First-principles data

* isolated neutral O–In diatomic system, lowest electronic state found, relative to the separated-atom limit: scalar-relativistic MP2 (remark: not checked against measurements) interaction energy (1.1 Å apart) 35.67 eV, interaction energy (1.2 Å apart) 20.04 eV, interaction energy (1.3 Å apart) 10.01 eV, interaction energy (1.4 Å apart) 3.768 eV, interaction energy (1.5 Å apart) 0.109 eV, interaction energy (1.6 Å apart) -1.738 eV
* isolated neutral Ca–Br diatomic system, lowest electronic state found, relative to the separated-atom limit: scalar-relativistic PBE0 (remark: not checked against measurements) interaction energy (2 Å apart) -0.934 eV, interaction energy (2.2 Å apart) -2.938 eV
* an isolated pair of neutral Mo and Cd atoms, lowest electronic state found, relative to the separate atoms: scalar-relativistic LDA (remark: not checked against measurements) interaction energy (1.4 Å apart) 41.42 eV, interaction energy (1.5 Å apart) 28.11 eV, interaction energy (1.6 Å apart) 18.84 eV, interaction energy (1.8 Å apart) 8.372 eV, interaction energy (2 Å apart) 3.439 eV, interaction energy (2.2 Å apart) 0.977 eV
* isolated neutral Se–Au diatomic system, lowest electronic state found, relative to the separated-atom limit: scalar-relativistic ωB97M-V (remark: not checked against measurements) interaction energy (0.35 Å apart) 9201.7 eV, interaction energy (0.4 Å apart) 6334.2 eV, interaction energy (0.45 Å apart) 4471.7 eV, interaction energy (0.5 Å apart) 3186.9 eV, interaction energy (0.6 Å apart) 1678.8 eV, interaction energy (0.7 Å apart) 955.6 eV
* isolated neutral Ni–In diatomic system, lowest electronic state found, relative to the separated-atom limit: scalar-relativistic CCSD(T) (remark: not checked against measurements) interaction energy (0.8 Å apart) 383.0 eV, interaction energy (0.9 Å apart) 241.6 eV, interaction energy (1 Å apart) 154.2 eV, interaction energy (1.1 Å apart) 98.56 eV, interaction energy (1.2 Å apart) 62.33 eV, interaction energy (1.3 Å apart) 39.16 eV
* isolated neutral Be–Cd diatomic system, lowest electronic state found, relative to the separated-atom limit: scalar-relativistic MP2 (remark: not checked against measurements) interaction energy (1.6 Å apart) 4.758 eV, interaction energy (1.8 Å apart) 2.784 eV, interaction energy (2 Å apart) 1.555 eV, interaction energy (2.4 Å apart) 0.205 eV, interaction energy (2.6 Å apart) 0.059 eV
* an isolated pair of neutral Ir and Au atoms, lowest electronic state found, relative to the separate atoms: scalar-relativistic Hartree-Fock (remark: not checked against measurements; lacks spin-orbit coupling, which matters here) interaction energy (2 Å apart) 3.876 eV, interaction energy (2.2 Å apart) 1.019 eV, interaction energy (2.4 Å apart) -0.147 eV
* an isolated pair of neutral Rb and Ba atoms, lowest electronic state found, relative to the separate atoms: scalar-relativistic PBE0 (remark: not checked against measurements) interaction energy (1.4 Å apart) 68.76 eV, interaction energy (1.5 Å apart) 49.92 eV, interaction energy (1.6 Å apart) 36.26 eV, interaction energy (1.8 Å apart) 19.57 eV, interaction energy (2 Å apart) 10.86 eV, interaction energy (2.2 Å apart) 6.071 eV
* isolated neutral P–Ba diatomic system, lowest electronic state found, relative to the separated-atom limit: scalar-relativistic r2SCAN (remark: not checked against measurements) interaction energy (0.25 Å apart) 8702.7 eV, interaction energy (0.3 Å apart) 5787.2 eV, interaction energy (0.35 Å apart) 3919.2 eV, interaction energy (0.4 Å apart) 2741.8 eV, interaction energy (0.45 Å apart) 1989.2 eV, interaction energy (0.5 Å apart) 1490.2 eV
* isolated neutral N–Ge diatomic system, lowest electronic state found, relative to the separated-atom limit: scalar-relativistic CCSD(T) (remark: not checked against measurements) interaction energy (0.125 Å apart) 10634.1 eV, interaction energy (0.15 Å apart) 7654.6 eV, interaction energy (0.2 Å apart) 4347.9 eV, interaction energy (0.25 Å apart) 2732.1 eV, interaction energy (0.3 Å apart) 1853.5 eV, interaction energy (0.35 Å apart) 1285.1 eV
* an isolated pair of neutral Sr and Cs atoms, lowest electronic state found, relative to the separate atoms: scalar-relativistic LDA (remark: not checked against measurements) interaction energy (0.8 Å apart) 619.3 eV, interaction energy (0.9 Å apart) 399.8 eV, interaction energy (1 Å apart) 270.7 eV, interaction energy (1.1 Å apart) 188.6 eV, interaction energy (1.2 Å apart) 133.5 eV, interaction energy (1.3 Å apart) 95.31 eV
* isolated neutral C–Rb diatomic system, lowest electronic state found, relative to the separated-atom limit: scalar-relativistic CCSD(T) (remark: not checked against measurements) interaction energy (0.125 Å apart) 10427.9 eV, interaction energy (0.15 Å apart) 7516.5 eV, interaction energy (0.2 Å apart) 4342.2 eV, interaction energy (0.25 Å apart) 2803.2 eV, interaction energy (0.3 Å apart) 1916.4 eV, interaction energy (0.35 Å apart) 1323.8 eV